Simulation summary

Li5Au4 (space group P-3m1), (0001) surface, slab: large by r2SCAN meta-GGA (remark: relaxed again to a volume 8% larger than its try's) -> DFT-r2SCAN adsorption energy of atomic hydrogen -0.06 eV, DFT-r2SCAN adsorption energy of atomic sulfur -1.67 eV, E_ads(H) − E_ads(S) (r2SCAN) 1.61 eV